Simulation summary

Compound	Case	Method	Remark	ΔE$_{seg}$ from a substitutional site in bulk RuAl (negative = attractive) [eV]
RuAl (CsCl prototype), Σ5 (210)[001] symmetric tilt GB, S on Ru site	Ru-site substitution, d = 0.4 Å from the GB plane, GB area per solute 1.19 nm²	r²SCAN	not checked against measurements; the solute relaxes over 1 Å off that site	-0.71